Simulation summary

Crystal & System & Method & Remark & Lower bound on the orders of magnitude by which uptake is faster on W(110) than on Si3N4 at 150 °C & Lower bound on the orders of magnitude by which uptake is faster on W(110) than on Si3N4 at 250 °C & Lower bound on the orders of magnitude by which uptake is faster on W(110) than on Si3N4 at 350 °C & Upper limit of the common logarithm of the uptake rate on W(110) divided by that on Si3N4, 150 °C & Upper limit of the common logarithm of the uptake rate on W(110) divided by that on Si3N4, 250 °C & Upper limit of the common logarithm of the uptake rate on W(110) divided by that on Si3N4, 350 °C \\
\hline
bare W(110) versus amorphous Si3N4 with 4.3 NH2 and 4.3 NH per nm² & initial uptake of tricarbonyl(cycloheptatriene)molybdenum after the inhibitor 3-hexyne (100 Pa; a full layer wherever it stays), precursor at 10 Pa & transition-state theory on r²SCAN+rVV10 (no better than guessing on published processes) & this method missed its lab check on sticking probabilities; first steps on ideal surfaces, not a film's selectivity; one patch of a glass that a learned potential made; the limits are for a further step that takes 1 s or no time; the slab has a lower form; this approach missed its lab check on selectivity; uptake on W(110) is rough & -27.2 & -22.5 & -19.3 & -8.4 & -7.3 & -6.6 \\